{"compound": "hydroxylated (-111)-oriented monoclinic HfO2 surface with 2.3 × 10¹⁴ terminal and 2.3 × 10¹⁴ bridging OH per cm²", "system": "band of the bend of OH bonded to Hf (one mode per cell) at the reacting site before the step O-H* + MoF6 → O-MoF5* + HF, A_cell = 1.3 nm²", "method": "r²SCAN+rVV10", "remark": "not checked against measurements; other bonds also changed, which the equation doesn't show", "IR intensity per cell with the field normal to the surface [km/mol]": 24}
{"compound": "α-cristobalite SiO2(101) slab bearing 4.9 single silanols (≡Si-OH) per square nanometer of surface", "system": "band of the antisymmetric Si-O stretch of O bonded to two Si (one mode per cell) at the reacting site after the step O-SiMe3* + SiH2Cl2 → O-SiH2Cl* + SiMe3Cl (earlier: SiMe3(NMe2) binds at O-H and loses NMe2 as HNMe2), A_cell = 1.6 nm²", "method": "r²SCAN+rVV10", "remark": "not checked against measurements; the product may have lower forms", "IR intensity per cell with the field normal to the surface [km/mol]": 290}
{"compound": "amorphous InGaZnO4 with 6.9 OH/nm²", "system": "band of the bend of OH bonded to Ga and In (mixed with the Ga-O stretch of OH bonded to Ga and In; the lower in wavenumber of 2 such; one mode per cell) at the reacting site after the step O-MoO2Cl* + H2O → O-MoO2(OH)* + HCl (earlier: MoO2Cl2 binds at O-H and loses Cl as HCl), A_cell = 1.2 nm²", "method": "rev-vdW-DF2", "remark": "not checked against measurements; one small patch, and a learned potential made the glass; the product may have lower forms", "IR intensity per cell with the field normal to the surface [km/mol]": 0.0}
{"compound": "β-Si3N4(0001) surface terminated with 6.0 NH2 and 6.0 NH per nm²", "system": "band of the skeletal bend at CH bonded to two C (the 2nd highest in wavenumber of 3 such; one mode per cell) at the reacting site after the step N-H* + SiPh(OMe)3 → N-SiPh(OMe)2* + MeOH, A_cell = 1.5 nm²", "method": "rev-vdW-DF2", "remark": "not checked against measurements; the product may have lower forms", "IR intensity per cell with the field normal to the surface [km/mol]": 0.2}